Task: estimate the LDA+U+SOC result for the neutral neodymium vacancy (V<sub>Nd</sub>) in hexagonal H3 Nd1 O3 (P6<sub>3</sub>/m) (28-atom cell).
Answer: density of states within about 0.4 eV of the Fermi energy 0.394 states/eV per atom, total spin magnetic moment of the cell 5.705 μB, max. atomic spin moment m<sub>s</sub> 2.712 μB and maximum on-site orbital magnetic moment (absolute value) 2.451 μB

Q: What does MS0 give for a neutral Ti interstitial in ZrTiCSe (P63mc) (32-atom cell, from the pure elements) (remark: doubtful: it includes the strain energy of another functional's geometry)?
A: The energy of formation is 4.4 eV.